Relaxed structures from a DFT study of these cases:
- a 2-atom Pt cluster on monolayer 1T-PtSe2
- a single Pt adatom on monolayer 1T-PtSe2
- a 3-atom Pt cluster on monolayer 1T-PtSe2
- a 4-atom Pt cluster on monolayer 1T-PtSe2
- a 5-atom Pt cluster on monolayer 1T-PtSe2
- a 6-atom Pt cluster on monolayer 1T-PtSe2

They can include metastable forms and reference structures, such as a clean host or a free molecule. Learned potentials proposed many of the starting structures, and made any amorphous part.

A slab (Pt20Se32, net moment 2 μB), relaxed in PBEsol:
52
Lattice="14.8016 0 0 7.4008 12.8186 0 0 0 21.2933" pbc="T T F"
Se 3.72 2.127 2.033
Se 7.381 2.127 2.033
Se 11.073 2.119 2.034
Se 14.83 2.119 2.034
Se 12.952 5.375 2.034
Se 11.1 8.565 2.034
Se 14.802 8.565 2.034
Se 9.266 11.741 2.035
Se 16.636 11.741 2.035
Se 12.951 11.751 2.02
Se 5.551 5.344 2.061
Se 9.247 5.344 2.058
Se 16.655 5.344 2.058
Se 7.397 8.544 2.06
Se 18.506 8.544 2.06
Se 20.352 11.746 2.06
Pt 1.872 3.192 3.344
Pt 5.551 3.2 3.343
Pt 9.229 3.192 3.343
Pt 12.951 3.205 3.307
Pt 11.101 6.435 3.346
Pt 14.801 6.435 3.346
Pt 9.254 9.616 3.342
Pt 12.951 9.623 3.329
Pt 16.648 9.616 3.342
Pt 7.422 12.806 3.348
Pt 11.109 12.814 3.329
Pt 14.794 12.814 3.329
Pt 18.48 12.806 3.348
Pt 3.701 6.41 3.36
Pt 7.4 6.41 3.36
Pt 5.551 9.613 3.36
Se 1.866 1.061 4.641
Se 5.551 1.061 4.633
Se 9.235 1.061 4.64
Se 12.951 1.065 4.6
Se 3.705 4.266 4.649
Se 7.396 4.266 4.648
Se 11.098 4.275 4.598
Se 14.805 4.275 4.598
Se 9.253 7.486 4.648
Se 12.951 7.495 4.642
Se 16.649 7.487 4.648
Se 7.409 10.679 4.65
Se 11.107 10.685 4.634
Se 14.796 10.685 4.634
Se 18.494 10.679 4.65
Se 5.551 7.477 4.657
Pt 12.951 1.688 6.816
Pt 11.636 3.964 6.813
Pt 14.267 3.964 6.813
Pt 12.951 3.208 8.839

A slab (Pt20Se32, net moment 2 μB), relaxed in rev-vdW-DF2:
52
Lattice="14.8747 0 0 7.4374 12.8819 0 0 0 21.3984" pbc="T T F"
Se 3.741 2.135 2.016
Se 7.415 2.135 2.016
Se 11.129 2.129 2.016
Se 14.902 2.129 2.016
Se 5.578 5.371 2.048
Se 9.291 5.372 2.041
Se 13.015 5.401 2.017
Se 16.739 5.372 2.041
Se 7.433 8.586 2.049
Se 11.155 8.611 2.02
Se 14.876 8.611 2.02
Se 18.597 8.587 2.049
Se 9.314 11.796 2.021
Se 13.015 11.808 2.007
Se 16.716 11.796 2.02
Se 20.453 11.802 2.045
Pt 13.015 3.22 3.324
Pt 13.015 9.671 3.348
Pt 11.165 12.877 3.347
Pt 14.866 12.877 3.347
Pt 1.883 3.206 3.356
Pt 5.578 3.216 3.36
Pt 9.273 3.206 3.356
Pt 3.719 6.441 3.378
Pt 7.437 6.441 3.378
Pt 11.156 6.468 3.36
Pt 14.874 6.468 3.36
Pt 5.578 9.66 3.381
Pt 9.3 9.664 3.362
Pt 16.731 9.664 3.362
Pt 7.461 12.869 3.362
Pt 18.57 12.869 3.362
Se 13.015 1.068 4.642
Se 11.15 4.298 4.638
Se 14.881 4.298 4.638
Se 1.875 1.067 4.687
Se 5.578 1.067 4.682
Se 9.281 1.067 4.687
Se 3.722 4.286 4.697
Se 7.434 4.286 4.697
Se 5.578 7.513 4.708
Se 9.301 7.522 4.698
Se 13.015 7.532 4.69
Se 16.73 7.522 4.698
Se 7.446 10.734 4.701
Se 11.162 10.738 4.685
Se 14.869 10.738 4.685
Se 18.585 10.734 4.701
Pt 13.015 1.692 6.885
Pt 11.684 3.992 6.882
Pt 14.346 3.992 6.882
Pt 13.015 3.23 8.926

A slab (Pt21Se32), relaxed in r2SCAN+rVV10:
53
Lattice="14.7368 0 0 7.3684 12.7624 0 0 0 21.2" pbc="T T F"
Se 14.676 8.477 1.937
Se 18.386 8.472 1.934
Se 20.262 11.742 1.935
Se 3.699 2.132 2.046
Se 11.042 2.164 2.006
Se 14.745 2.161 1.995
Se 9.214 5.346 2.001
Se 12.889 5.343 1.954
Se 16.579 5.301 1.999
Se 7.476 8.417 1.978
Se 11.062 8.509 1.987
Se 9.244 11.668 2.008
Se 12.887 11.708 2.02
Se 16.537 11.711 1.991
Se 7.373 2.131 2.08
Se 5.547 5.316 2.07
Pt 5.548 9.555 3.184
Pt 0.015 0.011 3.3
Pt 11.045 0.014 3.31
Pt 12.897 3.232 3.321
Pt 11.065 6.391 3.309
Pt 14.728 6.38 3.3
Pt 18.4 6.381 3.338
Pt 12.891 9.567 3.318
Pt 16.531 9.552 3.259
Pt 1.844 3.196 3.35
Pt 5.529 3.192 3.399
Pt 9.22 3.227 3.374
Pt 7.407 6.359 3.392
Pt 9.249 9.542 3.352
Pt 14.719 12.746 3.379
Pt 11.054 12.758 3.356
Se 18.405 10.558 4.507
Se 12.911 1.084 4.608
Se 12.902 7.443 4.637
Se 5.474 7.511 4.632
Se 16.555 7.459 4.634
Se 7.317 10.631 4.584
Se 1.83 1.057 4.666
Se 5.513 1.053 4.711
Se 9.204 1.054 4.686
Se 3.672 4.269 4.695
Se 7.378 4.253 4.733
Se 11.074 4.288 4.665
Se 14.735 4.275 4.655
Se 9.254 7.433 4.694
Se 11.067 10.63 4.681
Se 14.735 10.598 4.655
Pt 20.722 10.763 6.514
Pt 19.409 8.581 6.574
Pt 12.233 0.283 6.667
Pt 9.652 0.437 6.876
Pt 18.171 10.898 6.914

A slab (Pt21Se32, net moment 2 μB), relaxed in r2SCAN+rVV10:
53
Lattice="14.7368 0 0 7.3684 12.7624 0 0 0 21.2" pbc="T T F"
Se 12.931 5.339 1.918
Se 3.694 2.133 2.007
Se 7.374 2.131 2.044
Se 11.056 2.14 2.042
Se 14.719 2.174 1.974
Se 5.522 5.313 2.033
Se 9.224 5.314 2.042
Se 16.553 5.296 1.96
Se 7.38 8.471 1.991
Se 11.084 8.47 1.974
Se 14.705 8.496 1.96
Se 18.39 8.49 1.995
Se 9.236 11.713 1.952
Se 12.904 11.705 2.007
Se 16.573 11.697 2.033
Se 20.237 11.727 1.991
Pt 3.688 0.002 3.325
Pt 14.748 0.034 3.277
Pt 12.9 3.232 3.328
Pt 16.572 3.195 3.314
Pt 11.091 6.365 3.329
Pt 14.732 6.379 3.293
Pt 18.38 6.359 3.326
Pt 16.54 9.547 3.326
Pt 9.246 9.564 3.277
Pt 12.895 9.564 3.314
Pt 20.244 9.561 3.298
Pt 11.045 0.01 3.371
Pt 5.523 3.19 3.359
Pt 9.216 3.193 3.373
Pt 7.373 6.369 3.371
Pt 14.735 12.76 3.359
Se 7.416 10.663 4.531
Se 1.834 1.066 4.638
Se 14.742 4.274 4.641
Se 5.495 7.442 4.644
Se 12.915 7.439 4.641
Se 11.051 10.627 4.638
Se 18.403 10.609 4.643
Se 5.515 1.057 4.675
Se 9.209 1.061 4.698
Se 12.938 1.061 4.679
Se 3.661 4.249 4.663
Se 7.365 4.254 4.698
Se 11.073 4.266 4.68
Se 16.55 7.428 4.652
Se 9.23 7.484 4.679
Se 14.722 10.618 4.663
Pt 13.27 0.038 6.739
Pt 8.508 8.286 6.738
Pt 5.958 8.365 6.715
Pt 19.43 10.552 6.716
Pt 7.319 10.609 6.939

A slab (Pt21Se32, net moment 2 μB), relaxed in r2SCAN+rVV10:
53
Lattice="14.7368 0 0 7.3684 12.7624 0 0 0 21.2" pbc="T T F"
Se 3.708 2.113 1.983
Se 7.387 2.095 2.027
Se 11.041 2.129 2.013
Se 14.697 2.125 1.981
Se 5.541 5.336 1.982
Se 9.218 5.316 2.031
Se 12.89 5.32 2.041
Se 16.561 5.353 1.981
Se 7.378 8.503 2
Se 11.058 8.503 2.031
Se 14.729 8.517 2.012
Se 18.419 8.541 1.957
Se 9.202 11.678 1.983
Se 12.931 11.698 2.027
Se 16.622 11.674 1.951
Se 20.234 11.684 1.958
Pt 5.546 3.189 3.321
Pt 16.573 3.194 3.291
Pt 7.369 6.383 3.338
Pt 18.421 6.421 3.291
Pt 9.209 9.57 3.339
Pt 16.584 9.579 3.313
Pt 20.259 9.574 3.302
Pt 11.064 12.746 3.322
Pt 14.777 12.739 3.343
Pt 22.07 12.743 3.292
Pt 18.418 12.754 3.313
Pt 9.212 3.183 3.352
Pt 12.873 3.178 3.357
Pt 11.052 6.382 3.366
Pt 14.738 6.406 3.356
Pt 12.901 9.574 3.353
Se 1.804 1.036 4.563
Se 14.745 4.249 4.637
Se 3.689 4.3 4.562
Se 5.516 7.457 4.64
Se 7.352 10.638 4.64
Se 18.424 10.633 4.635
Se 9.228 1.048 4.67
Se 12.888 1.041 4.656
Se 5.493 1.083 4.705
Se 11.047 4.249 4.691
Se 7.362 4.251 4.668
Se 9.202 7.45 4.677
Se 12.897 7.452 4.691
Se 16.596 7.461 4.655
Se 11.052 10.642 4.668
Se 14.759 10.628 4.669
Pt 4.417 1.702 6.661
Pt 1.84 1.586 6.815
Pt 3.233 3.994 6.814
Pt 15.358 3.898 6.864
Pt 1.981 3.113 8.851

A slab (Pt21Se32), relaxed in r2SCAN+rVV10:
53
Lattice="14.7368 0 0 7.3684 12.7624 0 0 0 21.2" pbc="T T F"
Se 18.653 8.376 1.613
Se 14.775 8.403 1.669
Se 16.691 11.718 1.667
Se 16.567 5.282 1.904
Se 12.885 11.702 1.852
Se 20.292 11.726 1.903
Se 14.777 2.104 2.018
Se 3.859 2.333 2.047
Se 5.641 5.227 1.959
Se 7.506 8.455 1.96
Se 9.123 11.444 2.047
Se 10.992 2.16 2.083
Se 9.283 5.275 2.146
Se 12.836 5.353 2.084
Se 7.285 2.177 2.24
Se 10.969 8.552 2.241
Pt 3.598 0.051 2.768
Pt 16.76 9.468 2.839
Pt 3.736 6.371 3.125
Pt 5.563 9.532 3.126
Pt 14.756 6.427 3.244
Pt 13.017 9.521 3.177
Pt 14.838 12.681 3.175
Pt 18.392 12.723 3.243
Pt 1.895 3.228 3.312
Pt 7.364 12.697 3.311
Pt 12.903 3.185 3.354
Pt 7.407 6.359 3.352
Pt 9.196 3.189 3.505
Pt 11.046 6.392 3.507
Pt 5.524 3.296 3.598
Pt 9.121 9.521 3.598
Se 15.028 10.467 4.151
Se 16.67 7.519 4.383
Se 18.403 10.52 4.382
Se 5.503 7.458 4.503
Se 1.901 1.031 4.604
Se 12.864 1.017 4.623
Se 14.76 4.304 4.624
Se 3.594 4.442 4.681
Se 7.164 10.619 4.681
Se 9.134 0.993 4.775
Se 11.113 4.217 4.773
Se 7.424 4.35 4.846
Se 9.155 7.348 4.847
Se 12.913 7.539 4.783
Pt 11.283 12.634 5.483
Se 5.303 1.884 5.655
Se 10.238 10.421 5.654
Pt 6.885 0.165 5.767
Pt 12.513 9.884 5.776
Pt 14.885 10.55 6.464
Pt 12.751 11.765 7.523

A slab (Pt21Se32, net moment 2 μB), relaxed in PBEsol:
53
Lattice="14.8016 0 0 7.4008 12.8186 0 0 0 21.2933" pbc="T T F"
Se 3.707 2.143 2.044
Se 14.778 2.194 2.016
Se 16.625 5.322 2.004
Se 12.984 5.36 1.97
Se 7.41 8.507 2.036
Se 11.139 8.497 2.016
Se 14.772 8.533 2.004
Se 18.472 8.528 2.042
Se 9.273 11.763 1.992
Se 12.96 11.753 2.044
Se 20.324 11.778 2.036
Se 7.409 2.141 2.084
Se 11.108 2.154 2.094
Se 5.543 5.34 2.079
Se 9.27 5.338 2.094
Se 16.648 11.744 2.079
Pt 3.703 0.002 3.33
Pt 14.813 0.036 3.285
Pt 16.644 3.211 3.326
Pt 14.798 6.407 3.308
Pt 18.462 6.389 3.345
Pt 9.288 9.605 3.285
Pt 12.954 9.604 3.326
Pt 16.614 9.589 3.345
Pt 20.335 9.604 3.316
Pt 11.092 0.011 3.386
Pt 5.546 3.203 3.367
Pt 9.256 3.207 3.391
Pt 12.956 3.248 3.354
Pt 7.406 6.396 3.386
Pt 11.141 6.392 3.354
Pt 14.798 12.816 3.367
Se 7.451 10.711 4.519
Se 1.842 1.071 4.613
Se 3.678 4.265 4.644
Se 14.81 4.297 4.632
Se 5.523 7.478 4.635
Se 12.977 7.473 4.632
Se 16.621 7.46 4.638
Se 11.1 10.674 4.613
Se 14.784 10.667 4.644
Se 18.489 10.657 4.635
Se 5.538 1.061 4.652
Se 9.244 1.064 4.68
Se 12.998 1.058 4.667
Se 7.394 4.269 4.68
Se 11.12 4.284 4.673
Se 9.266 7.523 4.667
Pt 13.333 0.001 6.713
Pt 8.517 8.343 6.712
Pt 5.976 8.407 6.709
Pt 19.518 10.588 6.71
Pt 7.338 10.647 6.9

A slab (Pt21Se32, net moment 2 μB), relaxed in rev-vdW-DF2:
53
Lattice="14.8747 0 0 7.4374 12.8819 0 0 0 21.3984" pbc="T T F"
Se 3.727 2.154 2.033
Se 14.853 2.205 2.002
Se 16.701 5.345 1.986
Se 13.052 5.389 1.951
Se 7.449 8.55 2.018
Se 11.195 8.54 2.002
Se 14.839 8.57 1.986
Se 18.56 8.569 2.019
Se 9.322 11.823 1.978
Se 13.026 11.812 2.033
Se 20.425 11.838 2.018
Se 7.446 2.152 2.075
Se 11.161 2.167 2.079
Se 5.571 5.364 2.061
Se 9.316 5.362 2.079
Se 16.727 11.804 2.061
Pt 14.887 0.037 3.303
Pt 16.727 3.227 3.344
Pt 14.87 6.438 3.327
Pt 9.335 9.653 3.303
Pt 13.018 9.652 3.344
Pt 20.434 9.65 3.327
Pt 3.723 0.003 3.35
Pt 11.147 0.011 3.401
Pt 5.574 3.22 3.387
Pt 9.302 3.224 3.411
Pt 13.02 3.265 3.371
Pt 7.443 6.428 3.401
Pt 11.197 6.423 3.371
Pt 18.551 6.419 3.355
Pt 16.694 9.635 3.355
Pt 14.872 12.879 3.387
Se 7.484 10.762 4.562
Se 1.853 1.077 4.664
Se 5.566 1.067 4.704
Se 9.293 1.068 4.731
Se 13.062 1.06 4.717
Se 3.696 4.29 4.694
Se 7.431 4.293 4.731
Se 11.177 4.306 4.723
Se 14.882 4.316 4.681
Se 5.548 7.516 4.677
Se 13.038 7.51 4.681
Se 16.705 7.498 4.683
Se 9.308 7.561 4.717
Se 11.156 10.728 4.664
Se 14.86 10.717 4.694
Se 18.58 10.708 4.677
Pt 13.394 0.024 6.802
Pt 6.007 8.44 6.78
Pt 8.576 8.37 6.801
Pt 19.607 10.646 6.781
Pt 7.383 10.705 6.976

A slab (Pt21Se32, net moment 2 μB), relaxed in PBEsol:
53
Lattice="14.8016 0 0 7.4008 12.8186 0 0 0 21.2933" pbc="T T F"
Se 3.723 2.123 2.024
Se 14.761 2.137 2.029
Se 5.562 5.358 2.025
Se 16.631 5.376 2.029
Se 7.409 8.541 2.038
Se 18.498 8.581 1.999
Se 9.242 11.732 2.025
Se 16.69 11.728 1.998
Se 20.32 11.736 1.999
Se 7.422 2.102 2.071
Se 11.092 2.139 2.059
Se 9.259 5.337 2.071
Se 12.951 5.341 2.093
Se 11.109 8.541 2.071
Se 14.795 8.553 2.059
Se 12.992 11.749 2.072
Pt 5.571 3.202 3.332
Pt 16.646 3.208 3.306
Pt 7.401 6.412 3.346
Pt 18.501 6.451 3.304
Pt 9.249 9.613 3.347
Pt 16.656 9.62 3.33
Pt 20.348 9.617 3.313
Pt 11.113 12.802 3.332
Pt 18.499 12.812 3.33
Pt 22.166 12.799 3.304
Pt 9.253 3.198 3.368
Pt 12.932 3.191 3.378
Pt 11.1 6.41 3.379
Pt 14.804 6.433 3.378
Pt 12.958 9.615 3.368
Pt 14.842 12.795 3.36
Se 1.815 1.042 4.553
Se 12.946 1.043 4.643
Se 3.706 4.316 4.553
Se 7.393 4.272 4.647
Se 14.814 4.266 4.637
Se 5.542 7.491 4.62
Se 16.672 7.495 4.642
Se 7.385 10.683 4.62
Se 11.098 10.689 4.647
Se 18.506 10.68 4.62
Se 5.513 1.09 4.691
Se 9.269 1.053 4.657
Se 11.094 4.27 4.676
Se 9.241 7.483 4.654
Se 12.95 7.485 4.676
Se 14.824 10.674 4.657
Pt 4.421 1.72 6.635
Pt 1.862 1.602 6.799
Pt 15.44 3.905 6.849
Pt 3.245 3.995 6.799
Pt 1.992 3.124 8.83

A slab (Pt21Se32, net moment 2 μB), relaxed in rev-vdW-DF2:
53
Lattice="14.8747 0 0 7.4374 12.8819 0 0 0 21.3984" pbc="T T F"
Se 3.745 2.132 2.006
Se 11.145 2.148 2.041
Se 14.829 2.143 2.01
Se 5.59 5.391 2.01
Se 16.714 5.409 2.01
Se 7.446 8.583 2.026
Se 14.868 8.597 2.041
Se 18.592 8.62 1.985
Se 9.282 11.786 2.011
Se 16.774 11.785 1.978
Se 20.424 11.794 1.985
Se 7.46 2.106 2.059
Se 9.304 5.364 2.061
Se 13.013 5.369 2.076
Se 11.162 8.583 2.061
Se 13.062 11.81 2.059
Pt 5.6 3.22 3.344
Pt 16.728 3.224 3.311
Pt 18.592 6.483 3.327
Pt 16.74 9.669 3.342
Pt 20.448 9.664 3.33
Pt 11.167 12.863 3.344
Pt 18.589 12.873 3.342
Pt 22.275 12.862 3.327
Pt 9.299 3.212 3.384
Pt 12.992 3.206 3.393
Pt 7.438 6.445 3.368
Pt 11.155 6.441 3.399
Pt 14.876 6.468 3.393
Pt 9.294 9.659 3.368
Pt 13.024 9.664 3.383
Pt 14.92 12.856 3.387
Se 1.827 1.052 4.592
Se 3.722 4.332 4.592
Se 13.005 1.048 4.691
Se 5.534 1.099 4.733
Se 9.32 1.059 4.708
Se 7.43 4.292 4.696
Se 11.148 4.289 4.726
Se 14.889 4.286 4.672
Se 5.569 7.529 4.673
Se 9.287 7.52 4.71
Se 13.015 7.524 4.726
Se 16.751 7.537 4.692
Se 7.42 10.735 4.673
Se 11.154 10.742 4.696
Se 14.899 10.722 4.708
Se 18.597 10.733 4.668
Pt 4.46 1.718 6.72
Pt 1.869 1.598 6.868
Pt 15.508 3.93 6.915
Pt 3.27 4.024 6.868
Pt 2 3.14 8.917

A slab (Pt22Se32), relaxed in r2SCAN+rVV10:
54
Lattice="14.7368 0 0 7.3684 12.7624 0 0 0 21.2" pbc="T T F"
Se 11.041 2.123 2.026
Se 14.738 2.128 2.008
Se 3.716 2.213 1.99
Se 7.346 2.171 2.023
Se 5.545 5.324 1.959
Se 9.158 5.296 2.008
Se 12.878 5.295 1.974
Se 16.672 5.301 1.987
Se 7.322 8.473 2.008
Se 11.02 8.493 1.974
Se 14.772 8.504 1.956
Se 18.448 8.465 2.022
Se 9.185 11.697 1.98
Se 12.908 11.733 1.96
Se 16.591 11.707 2.009
Se 20.254 11.69 2.027
Pt 3.674 0.044 3.269
Pt 7.372 0.033 3.323
Pt 14.735 0.001 3.336
Pt 1.856 3.199 3.331
Pt 12.894 3.189 3.336
Pt 11.033 6.363 3.315
Pt 14.768 6.35 3.263
Pt 9.184 9.566 3.318
Pt 12.912 9.582 3.272
Pt 16.607 9.558 3.321
Pt 11.051 -0.001 3.356
Pt 5.525 3.239 3.355
Pt 9.2 3.193 3.357
Pt 3.726 6.354 3.353
Pt 7.341 6.366 3.379
Pt 5.523 9.561 3.357
Se 12.921 7.411 4.533
Se 11.04 10.672 4.543
Se 1.853 1.068 4.645
Se 14.746 4.264 4.642
Se 14.761 10.648 4.578
Se 5.495 1.001 4.701
Se 9.202 1.066 4.679
Se 12.902 1.068 4.67
Se 3.684 4.254 4.693
Se 7.365 4.25 4.704
Se 11.056 4.261 4.668
Se 5.52 7.442 4.703
Se 9.212 7.446 4.667
Se 16.505 7.445 4.7
Se 7.374 10.636 4.67
Se 18.417 10.625 4.678
Pt 15.074 7.874 6.584
Pt 13.852 10.101 6.64
Pt 12.527 12.267 6.564
Pt 12.515 7.752 6.804
Pt 9.995 7.869 6.83
Pt 11.144 10.117 6.806

A slab (Pt22Se32), relaxed in r2SCAN+rVV10:
54
Lattice="14.7368 0 0 7.3684 12.7624 0 0 0 21.2" pbc="T T F"
Se 7.362 2.194 1.95
Se 14.74 8.477 1.93
Se 16.614 11.742 1.948
Se 3.673 2.134 2.013
Se 11.062 2.13 2.019
Se 14.734 2.114 2.05
Se 5.533 5.315 1.984
Se 9.182 5.309 1.983
Se 12.85 5.299 2.015
Se 16.605 5.284 1.988
Se 7.344 8.489 2.002
Se 11 8.489 2.026
Se 18.483 8.48 1.973
Se 12.863 11.737 1.951
Se 9.206 11.687 2.07
Se 20.278 11.7 2.057
Pt 7.372 0.054 3.247
Pt 5.527 3.198 3.318
Pt 9.205 3.201 3.318
Pt 3.712 6.361 3.325
Pt 7.364 6.371 3.326
Pt 14.729 6.359 3.297
Pt 12.873 9.566 3.258
Pt 16.597 9.575 3.255
Pt 3.691 0.012 3.353
Pt 11.053 0.022 3.358
Pt 1.846 3.186 3.355
Pt 12.887 3.189 3.362
Pt 11.01 6.362 3.351
Pt 9.185 9.549 3.374
Pt 5.548 9.554 3.367
Pt 7.371 12.76 3.395
Se 14.74 10.707 4.479
Se 5.556 1.064 4.646
Se 9.182 1.073 4.641
Se 7.366 4.251 4.65
Se 16.579 7.438 4.555
Se 12.933 7.463 4.63
Se 18.407 10.62 4.627
Se 1.858 1.067 4.702
Se 12.887 1.07 4.706
Se 11.034 4.248 4.678
Se 3.694 4.251 4.67
Se 14.735 4.269 4.669
Se 5.531 7.423 4.675
Se 9.183 7.421 4.689
Se 7.369 10.622 4.715
Se 11.126 10.653 4.681
Pt 13.832 8.442 6.533
Pt 12.589 10.716 6.529
Pt 16.405 8.06 6.778
Pt 17.771 10.279 6.847
Pt 15.167 10.623 6.804
Pt 16.33 9.599 8.813

A slab (Pt22Se32, net moment 2 μB), relaxed in r2SCAN+rVV10:
54
Lattice="14.7368 0 0 7.3684 12.7624 0 0 0 21.2" pbc="T T F"
Se 7.37 2.079 1.933
Se 14.735 2.09 1.944
Se 3.743 2.116 1.999
Se 10.993 2.115 1.995
Se 12.853 5.324 1.966
Se 16.619 5.326 1.967
Se 7.365 8.496 2.048
Se 11.038 8.516 2.013
Se 14.74 8.545 1.965
Se 18.444 8.521 2.014
Se 9.211 11.693 2.015
Se 12.89 11.731 1.984
Se 16.579 11.726 1.982
Se 20.261 11.686 2.015
Se 5.54 5.298 2.059
Se 9.194 5.299 2.058
Pt 3.692 0.001 3.333
Pt 7.368 0.007 3.32
Pt 11.043 0 3.328
Pt 1.865 3.169 3.269
Pt 5.564 3.163 3.345
Pt 9.173 3.164 3.343
Pt 12.869 3.167 3.269
Pt 14.735 6.388 3.279
Pt 12.899 9.611 3.306
Pt 16.581 9.609 3.307
Pt 7.367 12.761 3.329
Pt 3.699 6.382 3.355
Pt 7.369 6.371 3.387
Pt 11.037 6.379 3.356
Pt 5.529 9.574 3.367
Pt 9.211 9.573 3.354
Se 14.735 4.202 4.481
Se 1.845 1.08 4.637
Se 12.888 1.079 4.637
Se 12.911 7.492 4.591
Se 16.562 7.489 4.592
Se 14.739 10.643 4.648
Se 5.537 1.053 4.665
Se 9.2 1.053 4.661
Se 7.369 4.229 4.701
Se 3.635 4.255 4.707
Se 11.1 4.253 4.707
Se 5.519 7.443 4.698
Se 9.22 7.449 4.697
Se 7.375 10.649 4.678
Se 11.065 10.64 4.663
Se 18.408 10.645 4.666
Pt 14.737 4.62 6.744
Pt 12.194 4.922 6.67
Pt 17.279 4.904 6.682
Pt 13.455 7.139 6.841
Pt 16.037 7.131 6.845
Pt 14.74 6.147 8.799

A slab (Pt22Se32, net moment 2 μB), relaxed in r2SCAN+rVV10:
54
Lattice="14.7368 0 0 7.3684 12.7624 0 0 0 21.2" pbc="T T F"
Se 16.569 5.312 1.949
Se 7.363 2.129 2.018
Se 11.062 2.132 2.017
Se 3.668 2.174 2.015
Se 14.758 2.186 2.007
Se 5.456 5.306 2.01
Se 9.212 5.301 1.986
Se 12.956 5.306 2.007
Se 7.337 8.49 1.961
Se 11.082 8.49 1.965
Se 14.77 8.471 2.014
Se 18.375 8.454 2.01
Se 9.209 11.733 1.964
Se 12.913 11.709 1.99
Se 16.578 11.693 2.018
Se 20.249 11.708 1.986
Pt 3.69 0.029 3.31
Pt 7.371 0.002 3.344
Pt 11.053 0.001 3.337
Pt 14.733 0.032 3.303
Pt 5.516 3.196 3.349
Pt 9.211 3.191 3.337
Pt 12.907 3.198 3.347
Pt 7.339 6.356 3.298
Pt 11.078 6.362 3.303
Pt 9.196 9.564 3.274
Pt 12.922 9.562 3.311
Pt 16.578 9.56 3.35
Pt 20.226 9.559 3.298
Pt 16.585 3.231 3.362
Pt 14.775 6.366 3.362
Pt 18.381 6.358 3.353
Se 9.209 7.405 4.548
Se 11.068 10.644 4.546
Se 7.333 10.654 4.548
Se 1.851 1.031 4.694
Se 5.52 1.061 4.667
Se 9.214 1.065 4.666
Se 12.905 1.061 4.659
Se 3.686 4.261 4.698
Se 7.365 4.261 4.659
Se 11.055 4.264 4.659
Se 14.742 4.257 4.695
Se 16.585 7.443 4.699
Se 5.586 7.479 4.713
Se 12.87 7.468 4.694
Se 14.732 10.631 4.668
Se 18.425 10.629 4.659
Pt 6.879 8.226 6.597
Pt 9.425 8.13 6.738
Pt 11.957 8.211 6.747
Pt 8.069 10.479 6.739
Pt 9.402 12.632 6.748
Pt 10.763 10.47 6.886

A slab (Pt22Se32), relaxed in r2SCAN+rVV10:
54
Lattice="14.7368 0 0 7.3684 12.7624 0 0 0 21.2" pbc="T T F"
Se 12.9 11.674 1.949
Se 3.736 2.059 1.984
Se 7.316 2.059 1.986
Se 11.023 2.101 1.96
Se 14.764 2.101 1.959
Se 5.526 5.318 2.006
Se 9.201 5.346 1.984
Se 16.588 5.347 1.981
Se 12.893 5.357 1.981
Se 7.372 8.522 2.026
Se 18.419 8.521 2.027
Se 11.056 8.553 2.015
Se 14.733 8.55 2.013
Se 9.262 11.692 2.019
Se 16.525 11.69 2.017
Se 20.264 11.69 2.012
Pt 1.888 3.18 3.27
Pt 5.526 3.175 3.325
Pt 9.163 3.18 3.273
Pt 12.893 3.166 3.272
Pt 3.687 6.385 3.337
Pt 7.365 6.385 3.337
Pt 11.046 6.406 3.331
Pt 14.743 6.407 3.329
Pt 7.397 12.749 3.321
Pt 11.097 12.738 3.343
Pt 14.695 12.739 3.347
Pt 18.39 12.746 3.318
Pt 9.218 9.581 3.359
Pt 12.895 9.598 3.374
Pt 16.571 9.579 3.356
Pt 20.264 9.577 3.353
Se 11.013 4.238 4.539
Se 14.775 4.239 4.534
Se 12.893 1.035 4.582
Se 3.685 4.244 4.642
Se 7.365 4.245 4.643
Se 1.81 1.122 4.699
Se 5.526 1.063 4.682
Se 9.247 1.12 4.698
Se 5.526 7.441 4.67
Se 9.21 7.442 4.674
Se 12.895 7.446 4.683
Se 16.579 7.441 4.674
Se 7.375 10.648 4.677
Se 11.056 10.643 4.696
Se 14.735 10.642 4.697
Se 18.414 10.646 4.674
Pt 10.363 2.12 6.569
Pt 15.453 2.114 6.584
Pt 12.908 2.06 6.665
Pt 11.535 4.396 6.801
Pt 14.278 4.392 6.804
Pt 12.91 6.51 6.832

A slab (Pt22Se32), relaxed in r2SCAN+rVV10:
54
Lattice="14.7368 0 0 7.3684 12.7624 0 0 0 21.2" pbc="T T F"
Se 14.798 2.225 1.946
Se 12.981 5.299 1.919
Se 7.348 8.463 1.924
Se 20.213 11.717 1.879
Se 11.039 2.132 1.964
Se 9.19 5.28 1.952
Se 16.623 5.406 1.997
Se 18.354 8.444 2.018
Se 11.115 8.521 1.965
Se 14.737 8.523 2.024
Se 9.276 11.744 1.967
Se 16.537 11.691 2.03
Se 3.675 2.13 2.103
Se 7.331 2.109 2.067
Se 5.475 5.302 2.088
Se 12.882 11.682 2.112
Pt 14.726 0.057 3.194
Pt 11.102 6.342 3.221
Pt 20.226 9.573 3.228
Pt 11.048 0.004 3.29
Pt 9.21 3.184 3.327
Pt 12.911 3.2 3.269
Pt 16.584 3.252 3.348
Pt 7.369 6.364 3.33
Pt 14.751 6.381 3.321
Pt 9.228 9.572 3.252
Pt 3.674 0.004 3.429
Pt 5.514 3.185 3.422
Pt 18.401 6.378 3.441
Pt 12.908 9.535 3.401
Pt 16.564 9.566 3.362
Pt 14.728 12.754 3.405
Se 7.302 10.699 4.385
Se 9.29 7.395 4.487
Se 12.913 1.067 4.574
Se 11.076 4.259 4.597
Se 14.72 4.266 4.642
Se 12.88 7.375 4.646
Se 18.45 10.639 4.621
Se 1.77 1.018 4.721
Se 9.243 1.067 4.668
Se 7.395 4.266 4.691
Se 5.592 7.525 4.721
Se 16.545 7.454 4.717
Se 11.007 10.565 4.722
Se 14.741 10.619 4.728
Se 5.521 1.055 4.755
Se 3.665 4.251 4.754
Pt 9.104 7.703 6.734
Pt 7.343 10.489 6.652
Pt 8.974 12.454 6.672
Pt 6.533 8.079 6.818
Pt 9.995 10.094 6.788
Pt 8.213 9.139 8.639
